Calculated properties

We ran rev-vdW-DF2 on Rb11Ag3O5 (R3m) and found that its formation energy is -0.79 eV per atom. We ran r²SCAN on AlAg2O2 (#166) and found that its formation energy is -1.69 eV per atom. We ran PBEsol on HfScC2 (#166) and found that its formation energy is -0.64 eV per atom. When ordered Mg0.25Zn0.75Sb (#4) is calculated with r²SCAN, the formation energy is -0.14 eV per atom.